DFT results

## RbAuH2S2 [Pm]
PBE0 results
calculated direct band gap: 3.052 eV

## InAl3P4 [Amm2], biaxial ε_∥ = -2%, (100) plane
evGW0@PBEsol results
calculated direct band gap: 2.049 eV

## KYbS2 [P6_3/mmc]
DFT-r2SCAN results
remark: 4f levels left out
calculated direct band gap: 3.566 eV

## Pb2Se3 [C2/c]
mTASK results
calculated direct band gap: 1.290 eV